According to PET-OMat-S (machine-learned potential), a Cr_Co^× center in Co1 Cr1 Mg1 S4 (space group No. 74) (28-atom cell, from the pure elements) has a ΔEf of -1.07 eV.

According to r2SCAN, a S_Te center in Au1 Pt2 Te3 (space group No. 164) (1 in 18) has a unit-cell parameter a of 7.880 Å, a lattice parameter c of 5.269 Å, a ⟨dNN⟩ (dopant site, 4-fold coordination) of 2.646 Å and a per-atom volume change ΔV/V0 of -0.718 %.

According to optB86b-vdW, Mg substituting for Si in FeB-type TiSi (space group Pnma) (25% Mg) has a DOS within ~0.4 eV of EF of 0.699 states/eV per atom.

At the PBEsol level, a Fe_Mo center (next to 2 S and 4 Se) in a sheet of Mo3 Nb1 S4 Se4 (16.7% Fe) shows an E_vac − EF of 5.30 eV.

According to r2SCAN, a V_Pd^× center in H2 Hf2 Pd1 (space group No. 139) (25-atom cell) has a DOS within ~0.4 eV of EF of 0.546 states/eV per atom.

At the TASK level, an As_S center in Cs1 Ir1 S2 (space group No. 194) (1 in 16) (remark: doubtful: the moment doesn't fit the electron count, so bands are partly filled on this k-mesh) shows a net spin magnetisation per cell of 0.793 μ_B and a maximum local spin moment of 0.128 μ_B.

According to LDA, a V_Si^× center in Ag2 Cd1 Se1 Si1 Te3 (space group No. 8) (32-atom cell, from the pure elements) (remark: doubtful: it includes the strain energy of another functional's geometry) has a ΔEf of 2.60 eV.

At the HSE06 level, the (111) surface of V (space group Im-3m) (12.0 Å film) shows a DOS within ~0.2 eV of EF of 1.080 states/eV per atom.

According to rSCAN, a Cd_Mg center (site 2 of 3) in Mg7 Sb1 (space group No. 187) (1 in 42) has a DOS within ~0.4 eV of EF of 0.347 states/eV per atom.

According to HSE06, the (11-20) surface of Ba1 O6 Pd1 Sb1 (space group No. 149) (7.9 Å film) has an E_vac − EF of 7.13 eV.

According to PBEsol, a P_Sb^× center (site 1 of 3) in As2 Ga6 P1 Sb3 (space group No. 8) (36-atom cell, from the pure elements) has a ΔEf of -0.43 eV.

At the MACE-MPA-0 (machine-learned potential) level, a V_Al^× center (next to 8 Pt) in Al4 Pt2 Rh1 Ru1 (space group No. 99) (32-atom cell, from the pure elements) shows a ΔEf of 1.28 eV.